r2SCAN+rVV10 with HSE06 band edges predicts that a hexagonal Pd₂Si(0001)/antifluorite K₂Te(111) stack (remark: this method failed a lab check: a barrier's change between two metals on one substrate) has an n-type Schottky barrier of 0.95 eV and a p-type Schottky barrier of 1.83 eV.

r2SCAN with HSE06 band edges predicts that Pd₅In₃/Si(111) (remark: this method failed its lab check) has an n-type Schottky barrier of 0.64 eV and a p-type Schottky barrier of 0.47 eV.

r2SCAN+rVV10 with HSE06 band edges gives a cubic LiZn(100)/tetragonal Na₂HgO₂(001) stack (remark: this method failed a lab check: a barrier's change between two metals on one substrate) an n-type Schottky barrier of 0.18 eV and a p-type Schottky barrier of 2.61 eV.

r2SCAN+rVV10 with HSE06 band edges predicts that a bcc Mo(110)/cubic Cu₃NbS₄(110) stack (remark: this method failed a lab check: a barrier's change between two metals on one substrate) has an n-type Schottky barrier of 0.66 eV and a p-type Schottky barrier of 1.92 eV.

r2SCAN+rVV10 with HSE06 band edges predicts that a film of Fe(110) on zircon-type ZrSiO₄(101) has an n-type Schottky barrier of 2.49 eV.

HSE06 predicts that substitutional In on the Si site at the MoSi₂(110)/Si(111) interface (1.95×10¹⁴ per cm²) (remark: an idealized interface; the same calculation in r2SCAN failed its lab check) has an electron SBH of 0.50 eV and a φ_B,p of 0.65 eV.

r2SCAN with HSE06 band edges gives W on Si(001) an n-type Schottky barrier of 0.44 eV and a p-type Schottky barrier of 0.68 eV. Experimentally, W on Si has a Schottky barrier for electrons of 0.68 eV (300 K, n-type, ideality factor 1.00, forward J-V) and a Schottky barrier for holes of 0.45 eV (p-type).

r2SCAN+rVV10 with HSE06 band edges predicts that a film of Zn(0001) on rhombohedral perovskite-type LaAlO₃(101̄4) has an n-type Schottky barrier of 1.13 eV.

r2SCAN+rVV10 with HSE06 band edges gives a film of Zn(0001) on ZrO₂(001) (baddeleyite type) an n-type Schottky barrier of 0.76 eV.

r2SCAN with HSE06 band edges predicts that ScAu/Ga₂AsSb(001) (remark: this method failed its lab check) has an n-type Schottky barrier of -0.07 eV and a p-type Schottky barrier of 0.48 eV.

r2SCAN with HSE06 band edges predicts that ZrNi₃/CdZnTe₂(110) (remark: this method failed its lab check) has an n-type Schottky barrier of 0.27 eV and a p-type Schottky barrier of 1.20 eV.

r2SCAN with HSE06 band edges gives Be on AlP(001) (remark: this method failed a lab check: a barrier's change between two contacts on one III–V crystal; this method failed a lab check: a barrier's change between two nitrides or other such compounds on Si or Ge) an n-type Schottky barrier of 0.43 eV and a p-type Schottky barrier of 1.83 eV.

r2SCAN with HSE06 band edges gives C₄₉-TiSi₂/Si(100), with S segregated at the interface (remark: this method failed its lab check) an n-type Schottky barrier of 0.45 eV and a p-type Schottky barrier of 0.67 eV.

r2SCAN+rVV10 with HSE06 band edges predicts that a cubic RhSi(100)/zircon-type ZrSiO₄(110) stack (remark: this method failed a lab check: a barrier's change between two metals on one substrate) has an n-type Schottky barrier of 1.60 eV and a p-type Schottky barrier of 4.89 eV.

r2SCAN with HSE06 band edges predicts that TaSi₂/O-terminated diamond(100) (remark: this method failed its lab check) has an n-type Schottky barrier of 2.82 eV and a p-type Schottky barrier of 2.48 eV.

r2SCAN+rVV10 with HSE06 band edges predicts that the Au(111)–single-layer MoSe₂ interface (remark: this method failed a lab check: a barrier's change between two contacts, against spectra) has an n-type Schottky barrier of 0.737 eV and a p-type Schottky barrier of 1.068 eV.

r2SCAN with HSE06 band edges gives VRh₃/InP(100) (remark: this method failed its lab check) an n-type Schottky barrier of 0.49 eV and a p-type Schottky barrier of 0.84 eV.

r2SCAN+rVV10 with HSE06 band edges gives a film of Cu(111) on β-YF3-type YF₃(010) an n-type Schottky barrier of 3.97 eV.

r2SCAN with HSE06 band edges gives Zn/Cd₂SeTe(001) (remark: this method failed a lab check: a barrier's change between two contacts on one III–V crystal; this method failed a lab check: a barrier's change between two nitrides or other such compounds on Si or Ge) an n-type Schottky barrier of -0.03 eV and a p-type Schottky barrier of 1.13 eV.

r2SCAN with hybrid band edges gives amorphous Y₀.₉B₀.₁O₁.₅ on a GaN substrate (remark: a learned potential made the glass; this method failed a lab check: barrier for electrons) a conduction band lineup (Y₀.₉B₀.₁O₁.₅ measured from GaN) of 1.495 eV.

r2SCAN with HSE06 band edges predicts that MgIn on AlGaN2(0001) (remark: this method failed its lab check) has an n-type Schottky barrier of 2.43 eV and a p-type Schottky barrier of 1.76 eV.

r2SCAN with HSE06 band edges predicts that NiSb/Ge(110) (remark: this method failed its lab check) has an n-type Schottky barrier of 0.66 eV and a p-type Schottky barrier of -0.01 eV.

r2SCAN with HSE06 band edges predicts that ScIr on Ge(001) (remark: this method failed its lab check) has an n-type Schottky barrier of 0.25 eV and a p-type Schottky barrier of 0.40 eV.

r2SCAN+rVV10 with HSE06 band edges gives a cubic Ir(111)/SiO₂(101) [P4₁2₁2] stack (remark: this method failed a lab check: a barrier's change between two metals on one substrate) an n-type Schottky barrier of 3.78 eV and a p-type Schottky barrier of 3.78 eV.

r2SCAN+rVV10 with HSE06 band edges gives a film of Tl(0001) on ZrO₂(110) (polar orthorhombic hafnia type) an n-type Schottky barrier of 1.97 eV.

r2SCAN+rVV10 with HSE06 band edges predicts that a rhombohedral HgIn(011̄2)/α-AlAsO₄(011̄2) stack (remark: this method failed a lab check: a barrier's change between two metals on one substrate) has an n-type Schottky barrier of 1.55 eV and a p-type Schottky barrier of 4.68 eV.

r2SCAN+rVV10 with HSE06 band edges gives a tetragonal Nb₄N₅(001)/tetragonal BaHI(001) stack (remark: this method failed a lab check: a barrier's change between two metals on one substrate) an n-type Schottky barrier of 0.31 eV and a p-type Schottky barrier of 3.19 eV.

r2SCAN+rVV10 with HSE06 band edges gives a trigonal IrGe₄(0001)/monoclinic V₂O₅(001) stack (remark: this method failed a lab check: a barrier's change between two metals on one substrate) an n-type Schottky barrier of 0.32 eV and a p-type Schottky barrier of 2.52 eV.

r2SCAN+rVV10 with HSE06 band edges predicts that a cubic YSe(100)/rhombohedral InSe(0001) stack (remark: this method failed a lab check: a barrier's change between two metals on one substrate) has an n-type Schottky barrier of 0.13 eV and a p-type Schottky barrier of 0.99 eV.

r2SCAN with HSE06 band edges predicts that Ti₂AlC/c-BN(001) (remark: this method failed its lab check) has an n-type Schottky barrier of 2.52 eV and a p-type Schottky barrier of 3.26 eV.

r2SCAN+rVV10 with HSE06 band edges predicts that a cubic LiZn(100)/brownmillerite Ba₂In₂O₅(100) stack (remark: this method failed a lab check: a barrier's change between two metals on one substrate) has an n-type Schottky barrier of 0.23 eV and a p-type Schottky barrier of 1.95 eV.

r2SCAN+rVV10 with HSE06 band edges gives Ni(001) on Al2O3(01−12) (corundum structure) an n-type Schottky barrier of 4.18 eV. In the lab, Ni on Al2O3 (amorphous) shows a Schottky barrier for electrons of 3.5 eV (ALD film on (100) Si, not crystallized, internal photoemission).